Computed values

Calculations on a (110) slab of CsCl (about 14 Å thick, with bromine in place of the outermost chlorine) with DFT-LDA yield an ionisation energy of 5.2 eV. With HSE06@PBE, we obtain for orthorhombic AlGaAs2(100) surface in Pmn2_1, orthorhombic (12.2 Å slab) a calculated band gap Eg of 1.6 eV.